Simulation summary

| formula | symmetry | case | theory | remark | result |
|---|---|---|---|---|---|
| Sr+W co-substituted HfO2 with the tetragonal P42/nmc structure (cation-site fractions: 6.25% Sr, 6.25% W) | - | cell and ions relaxed to zero stress, single Hf28Sr2W2O64 SQS cell | r2SCAN meta-GGA | not checked against measurements; the tetragonal cell is distorted, and is tetragonal only on average | average ion-clamped dielectric constant ε_∞ 4.74 |
| As-dimer-terminated (2×2)-GaAs(100) with a single H on every dimer | - | etch step *Ga + *AsH + HF(g) + H2O(g) → *Ga-F + *AsH-H + H2O(g) (HF splitting its H-F bond over Ga and AsH, with H2O as the proton's relay), periodic surface cell, 1.28 nm² in area | HSE06-D3(BJ)//r2SCAN+rVV10 | not checked against measurements | activation barrier relative to the adsorbed state 1.21 eV; E_TS relative to the separated reactants 0.33 eV; reverse barrier from the adsorbed products 0.48 eV |
| N on O's site near the interface of amorphous Al2O3 on amorphous InGa3Zn2O8 | - | 2.5 Å into the amorphous InGa3Zn2O8 from interface 1 | HISS | one site in one model; a metastable level in HSE06; the same calculation in HSE06 missed its lab check | Fermi level above the amorphous InGa3Zn2O8 VBM at which charge states 0 and -1 have equal formation energy 2.29 eV |
| interstitial F near the interface of amorphous Al2O3 on amorphous InGaZnO4 | - | 0.2 Å into the amorphous Al2O3 from interface 1, bonded to 2 Al at charge +1, bonded to 3 Al at charge -1, Fermi level at the VBM of amorphous InGaZnO4, against F2 molecules | r2SCAN meta-GGA | one site in one model; includes a wider rearrangement of the stack; the defect moves or rebonds away from this site; not checked against measurements | E^f (q = +1) -1.56 eV |
| HfF3(CO) + F channel of gas-phase HfF4(CO) dissociation | - | - | CCSD(T)//ωB97X-D3(BJ) | not checked against measurements | BDE(0 K) 6.76 eV |
| IGZO (InGaZnO4) | - | struck O lattice atom, layered, Ga/Zn-ordered structure, axes b < a < c, bonded to 3 In and 1 Zn, 182-atom cell at 0 K, kicked along [0.54 -0.85 1], 38° from pointing at a bonded neighbour, on a line that passes 0.7 Å from the O atom 4.7 Å ahead, one trajectory after a recoil of 18.8 eV | PBEsol on r2SCAN geometries | not checked against measurements; may be off, as a trajectory didn't conserve energy well | max. PE over trajectory frames (perfect lattice taken as zero) 13.46 eV |
| AlCl2* dissociating to AlCl* + Cl* on Al/Cu-terminated η2-CuAl(001) (b < c < a) | - | - | harmonic transition-state theory on RPBE//rev-vdW-DF2 | - | log₁₀ of the forward rate constant k_f (s⁻¹) at 200 °C 11.0; log₁₀ of the forward rate constant k_f (s⁻¹) at 300 °C 11.4; log₁₀ of the forward rate constant k_f (s⁻¹) at 400 °C 11.7; common logarithm of the rate constant of the back reaction in s⁻¹ per site, at 300 °C and unit coverages 10.2 |
| ruthenium monosilicide (RuSi) | #221 | Ti diffusion by exchange with a vacancy, on the Ru sublattice, in a pair with one Ru vacancy | PBEsol on r2SCAN geometries | the same calculation in r2SCAN missed its lab check; an upper bound; sensitive to the numerical settings | diffusion activation energy at constant vacancy concentration 3.51 eV |
| tungsten (W) | #223 | Hf on a lattice site (Hf(W)), energetically preferred site among the inequivalent ones | r2SCAN meta-GGA | - | Bader charge on Hf 1.33 e; local magnetic moment on Hf 0 μ_B; trace of the relaxation volume tensor 3.8 Å3; minimum Hf-W distance 2.59 Å |
| a-GaZnO (Ga:Zn = 2:1) | - | O atom (bonded to 3 Ga; 2.82 Å from the defect) at interstitial H (charge -1; as a hydroxyl; nearest metals Zn at 2.3 Å, Ga at 2.4 Å, Ga at 2.5 Å, Zn at 2.6 Å and Ga at 3.3 Å) | HSE06 on r2SCAN geometries | such values missed their lab check; a learned potential made the glass; it may ionize in a larger cell; metals trap two of the electrons | ¹⁷O quadrupolar coupling constant C_Q 6.70 MHz |
| low-cristobalite SiO2(101) carrying 4.9 single (Q³) SiOH groups per 100 Å² | - | reaction O-ZrI3* + H2O → O-ZrI2(OH)* + HI (co-reactant's ligand exchange; following O-H* + ZrI4 → O-ZrI3* + HI; the grafted Zr is bonded to one O and one OH of the surface), simulation box cross-sectional area: 1.63 nm2 | r2SCAN+rVV10 | this method missed its lab check on barriers | energy barrier relative to the adsorbed reactants 1.11 eV; energy of the transition state with respect to the infinitely separated reactants 0.04 eV; reverse barrier from the adsorbed products 0.40 eV; overall energy barrier including desorption (largest rise from any state to a subsequent one) 1.20 eV |
| monoclinic arsenic telluride | - | Nb at the As position (Nb(As)), 4i lattice site, nearest-neighbour shell of 6 Te atoms, mean separation 2.87 Å | G0W0@r2SCAN + r2SCAN+rVV10 relaxation energies | spin-orbit coupling matters here, and is left out; less sure for a partly filled d or f shell; not converged with the cell's size; not checked against measurements | (2+/1+) double donor level above the valence band 0.44 eV |
| Br at the Cu/β-Si3N4 coincidence phase boundary, (111) plane of Cu against (0001) plane of β-Si3N4 | - | one impurity atom per 0.50 nm², near-coincidence match of 9:1 surface cells, in-plane rotation 0°, misfit accommodated by straining Si3N4 -0.3% and -0.3% | DFT (PBEsol) | not checked against measurements; an idealized interface, with no sites tried inside the Si3N4 | energy change on moving the solute from a substitutional site in bulk Cu to the most stable segregation site -1.32 eV |
| SiBr4 + SiCl4 → SiBr3Cl + SiBrCl3 (gas-phase ligand exchange) | - | - | transition-state theory with Eckart tunneling on ωB97M-V//ωB97X-D3(BJ) | not checked against measurements | log10 of the high-pressure-limit rate constant (cm³ molecule⁻¹ s⁻¹) at 100 °C -44.9; log10 of the high-pressure-limit rate constant (cm³ molecule⁻¹ s⁻¹) at 200 °C -38.5; log10 of the high-pressure-limit rate constant (cm³ molecule⁻¹ s⁻¹) at 300 °C -34.3; log10 of the high-pressure-limit rate constant (cm³ molecule⁻¹ s⁻¹) at 400 °C -31.3 |
| adsorbate-free Cu (111) facet | - | surface Cu atom (bonded to 9 Cu, and to Ti of the adsorbate; level with the adsorbate-free surface's top heavy atom; Cu-Cu 2.48 to 2.56 Å, Cu-adsorbate Ti 3.09 Å; one of 2 alike) beside the adsorbed product of the step Ti(NMe2)3* → Ti(NMe2)2* + NMe2* (earlier: Ti(NMe2)4 dissociates at its bond to NMe2), adsorbate coverage of 1.14 per nm² | r2SCAN ΔSCF on r2SCAN+rVV10 geometries | its lab check passed, but had no case like this; the product may have lower forms | E_B(Cu 2p3/2) (E_F = 0, calibrated to one experimental line) 932.54 eV; XPS chemical shift of Cu 2p3/2 from the substrate component -0.26 eV; Cu 2p3/2 XPS shift due to initial-state effects, measured from the substrate's own peak -0.34 eV; final-state component of the Cu 2p3/2 CLS (referenced to the substrate line) 0.08 eV |
| reaction Rh(C2H4)2(Cp)* + H* → Rh(C2H4)2* + CpH* on Rh(111) precovered with 12.7 H per nm² | - | slab area 1.57 × 10⁻¹⁴ cm² per cell | r2SCAN+rVV10//rev-vdW-DF2 | the same calculation in rev-vdW-DF2 missed its lab check on clean surfaces' barriers; the barrier may be too high, as the path starts above the reactants' lowest state; the energy of spin polarization is rev-vdW-DF2's; only an estimate, as no saddle converged; the slab's lower magnetic state isn't used; the clean surface's cell may differ in width; the clean surface's value is doubtful | ΔE_TS relative to the clean surface (gas-phase reference for both) 1.63 eV |